First-principles data

| formula | symmetry | case | method | computed bandgap energy [eV] | lab value |
|---|---|---|---|---|---|
| hexagonal Cs2AgAuSe2 | No. 187 | at the lattice parameters of Cs2AgAuTe2 | PBEsol | 0.00 | - |
| tetragonal Ca2HfTiO6 | No. 87 | under uniaxial strain of +2.4% in the [100] direction | LAK | 3.58 | - |
| orthorhombic CH3Cl3Sn | No. 62 | - | HSE06+D3 | 5.34 | - |
| triclinic C24H10F24N10Co2 | No. 2 | - | rVV10 | 1.77 | - |
| orthorhombic TiTa3B4 | No. 25 | under uniaxial strain of +2.4% in the [001] direction | PBEsol | 0.00 | - |
| rhombohedral Pb4Sn3Se2Te5 | No. 160 | - | LDA | 0.22 | - |
| orthorhombic NbAg2 | No. 71 | at the lattice parameters of NbPt2 | LDA+SOC | 0.00 | - |
| orthorhombic VTiTaGe3 | No. 44 | - | vdW-DF-cx | 0.00 | - |
| hexagonal Laves phase Mn2Co3Ge | - | - | HSE12s | 0.00 | - |
| orthorhombic As2S3 (arsenic(III) sulfide) | No. 62 | at the lattice parameters of As2Se3 | rMGGAC | 1.49 | unstrained As2S3 (phase not stated): band gap = 2.5 eV (single crystal, indirect, optical absorption) |
| C15H10O2 | P-1 | at 1.5 GPa | GW (G₀W₀@PBEsol) | 3.30 | - |
| orthorhombic Mg5SSe4 | No. 71 | - | evGW0@r²SCAN | 3.40 | - |